Simulation summary

HSE run on IrPt3Sb8(0001) (R-3, No. 148), 7.5 Å film finished: theoretical VBM–CBM gap = 0.0 eV